FeTlAl [I4mm, #107], constrained to the FeGeAl lattice
functional: PBEsol+DMFT
largest lasting moment of a d shell in the paramagnet: 0.500 μB
largest instantaneous moment of a d shell: 1.699 μB
mass enhancement of the quasiparticles: 1.823

A15 Cr3Ge
functional: PBEsol+DMFT
largest lasting moment of a d shell in the paramagnet: 0.186 μB
largest instantaneous moment of a d shell: 1.956 μB
mass enhancement of the quasiparticles: 1.278

FeSnAl [I4mm, #107]
functional: PBEsol+DMFT
largest lasting moment of a d shell in the paramagnet: 0.869 μB
largest instantaneous moment of a d shell: 1.831 μB
mass enhancement of the quasiparticles: 2.827

TiCo5Pt4 [P4/mmm, #123]
functional: PBEsol+DMFT
largest lasting moment of a d shell in the paramagnet: 1.642 μB
largest instantaneous moment of a d shell: 1.902 μB
mass enhancement of the quasiparticles: 3.661